{"compound": "Si–C bond cleavage by aqueous OH⁻ in the low-k organosilicate cluster model Si(OH)3-CH3", "system": "explicit solvation by 2 further H2O, 1 mol dm⁻³ etchant, by an associative mechanism", "method": "LC-ωPBE-D3(BJ)/SMD//B3LYP-D4", "remark": "this method missed its lab check; B3LYP-D4 and ωB97M-V disagree, so the saddle may be misplaced", "Δ‡G at 25 °C (greatest increase from the reactants or any preceding local minimum) [kJ/mol]": 133.8, "log10 of the per-bond transition state theory rate in s⁻¹ at 25 °C in 1 M etchant": -10.7}